Computed values

Al-doped Σ5 (310)[001] symmetric tilt grain boundary of bcc W, 1 solute atom per 0.79 nm²
functional: PBEsol
remark: the same calculation in r2SCAN missed its lab check
segregation energy at the preferred site with respect to the substitutional position in bulk W (negative = exothermic): -0.36 eV